First-principles data

PBEsol predicts that orthorhombic Au2Ta5TiHf2 (Pmma) has a magnetic moment per atom of 0.00 μB/atom.

r2SCAN+rVV10 gives Tb19As7Se18 (Cm) (remark: 4f moments left out) a magnetic moment per atom of 0.00 μB/atom.

r2SCAN+rVV10 gives tetragonal AlGa2Nb (I-4m2) a magnetic moment per atom of 0.00 μB/atom.

r2SCAN gives Li2Ba3B12Se3 (P-4m2) a magnetic moment per atom of 0.00 μB/atom.

r2SCAN predicts that trigonal WGaBiO6 (P31c) has a magnetic moment per atom of 0.00 μB/atom.

r2SCAN predicts that rhombohedral Zr4Mg3N7 (R3m) has a magnetic moment per atom of 0.00 μB/atom.

HSE06 predicts that SrAlSnN3 (Pmc21) has a magnetic moment per atom of 0.00 μB/atom.

r2SCAN+rVV10 gives monoclinic TiK2S3 (C2/c) a magnetic moment per atom of 0.00 μB/atom.

r2SCAN predicts that tetragonal AlNaGe2P4 (I-4) has a magnetic moment per atom of 0.00 μB/atom.

r2SCAN predicts that rhombohedral AlCoO2 (R-3m) (remark: the magnetic order is undecided) has a magnetic moment per atom of 0.50 μB/atom.

r2SCAN+rVV10 gives NbS2 (P-62c) (remark: the magnetic order is undecided) a magnetic moment per atom of 0.28 μB/atom.

r2SCAN+rVV10 gives tetragonal Bi2Hf (I4/mmm) a magnetic moment per atom of 0.00 μB/atom.

r2SCAN+rVV10 predicts that trigonal Mo2V5Pd2N6 (P3m1) has a magnetic moment per atom of 0.00 μB/atom.

r2SCAN gives monoclinic LuSiO5B (P2_1/c) a magnetic moment per atom of 0.00 μB/atom.

HSE06 gives tetragonal Ga3CuP2Se2 (P-4m2) a magnetic moment per atom of 0.00 μB/atom.

r2SCAN gives orthorhombic Ti16Li7N24 (Pmmm) a magnetic moment per atom of 0.00 μB/atom.

r2SCAN+rVV10 gives triclinic In8Sc7CaTe16 (P-1) a magnetic moment per atom of 0.00 μB/atom.

r2SCANh gives Y4Ta12O35S (Pm) a magnetic moment per atom of 0.00 μB/atom.

r2SCAN predicts that tetragonal Al8Ni7Sr (P4/mmm) has a magnetic moment per atom of 0.00 μB/atom.

r2SCAN predicts that GdN (Fm-3m) has a magnetic moment per atom of 3.50 μB/atom. In the lab, it shows a saturation moment per atom of 3.5 μB.

r2SCAN predicts that SrNdGaO4 (I4mm) (remark: 4f moments left out) has a magnetic moment per atom of 0.00 μB/atom.

r2SCAN predicts that monoclinic Ga3In8Pd2Ni26MgN8 (Pm) has a magnetic moment per atom of 0.00 μB/atom.

r2SCAN+rVV10 predicts that tetragonal Bi2Sr4Te (I-42d) has a magnetic moment per atom of 0.00 μB/atom.

r2SCAN gives hexagonal In2Se (P6_3/mmc) a magnetic moment per atom of 0.00 μB/atom.